Crystal, Space group, System, Method, Remark, Result
ordered Al0.75Ga0.25O, C2, +2% (001) biaxial strain, vdW-DF3-opt2, -, calculated E_g 2.4 eV
BeSiSb2, Aem2, -, TM, -, energy per atom referenced to the I-42d atomic arrangement 25.16 meV atom⁻¹
SrCu4P3, P4/mmm, -, DFT-r2SCAN, -, density of states N(E) averaged over approximately E_F ± 0.2 eV 0.280 states/eV per atom
SrIrFe, Imma, -, DFT-r2SCAN, -, compression modulus 105 GPa
ZrCr3Al2C2, P3m1, -, DFT-r2SCAN, -, volumetric mass density 5.465 g/cm^3; mean NN distance 2.178 Å; a-axis length 2.946 Å; lattice parameter c 13.15 Å; average Zr-site bond length (3 nearest neighbors) 2.262 Å
VTiAs2, Pmc2_1, -, DFT-r2SCAN, -, atomic volume 16 Å^3/atom
TaRh, P4/nmm, -, DFT-PBEsol, without LO-TO splitting, highest optical phonon frequency at Γ 200 cm-1
Hf2Sn, P6_3/mmc, -, SevenNet-0 (machine-learned potential), -, atomic volume 22 Å^3/atom
HfNb9, P4/mmm, -, DFT-PBEsol, -, calculated E_g 0.0 eV
COSe, R3m, -, HSE06+D3, -, atomic volume 26 Å^3/atom
C12H10Br2CdN2O4, P-1, -, MACE-MPA-0+D3(BJ) (machine-learned potential), doubtful: it relaxed to a cell whose proportions differ from the given one's by over 8%, atomic volume 12 Å^3/atom
CrGeO3, Pmma, ferromagnetic (100) planes stacked antiferromagnetically, DFT-HSE06, doubtful: it includes the strain energy of another functional's geometry, energy relative to the FM-initialized state -76.38 meV per Cr atom
ErSBr, Pmmn, -, r²SCAN+D3(BJ), -, highest spin moment of any atom 2.982 Bohr magnetons
Cu2AsCl, P3m1, pressure: 4.5 GPa, SevenNet-l3i5 (machine-learned potential), -, atomic volume 17 Å^3/atom
ordered SrMgSi0.5Ge0.5, Pmc2_1, -, MACE-MPA-0 (machine-learned potential), without LO-TO splitting, highest optical phonon frequency at Γ 247 cm-1
C12H12N2Te2, P-1, pressure: 4 GPa, r²SCAN+D3(BJ), -, d_max from N to its first coordination shell 1.335 Å; volumetric strain -16.96 %
Ir4CoAl5, P4/mmm, -, MN15-L, -, density of states N(E) averaged over approximately E_F ± 0.2 eV 0.208 states/eV per atom; spin polarization near the Fermi level 39.29 %; highest spin moment of any atom 0.865 Bohr magnetons
HfNiSi2, Cmcm, -, DFT-r2SCAN, -, volumetric mass density 8.550 g/cm^3; mean NN distance 2.343 Å; a-axis length 3.634 Å; length of lattice vector b 16.57 Å; lattice parameter c 3.785 Å; average Hf-site bond length (14 nearest neighbors) 2.944 Å
CaOF, C2/m, +2.4% (001) biaxial strain, mBEEF, -, calculated E_g 4.6 eV
K2Li2HfS4, C2/m, -, PET-OMAD-S+D3(BJ) (machine-learned potential), -, atomic volume 20 Å^3/atom
Lu2CN2O2, P-3m1, -, DFT-PBEsol, -, formation energy per atom -2.2 eV atom⁻¹
Nb2WReSe8, Pmm2, -, DFT-HSE06, -, calculated E_g 0.0 eV
Fe5Pt6Mn, Cmmm, -, DFT-r2SCAN, -, atomic volume 14 Å^3/atom
C8H10ClN3O, P-1, pressure: 1.5 GPa, PET-OMAD-S+D3(BJ) (machine-learned potential), doubtful: it relaxed to a cell whose proportions differ from the given one's by over 8%, frequency of the lowest Γ-point optical mode (negative values denote imaginary frequencies) 51.30 cm-1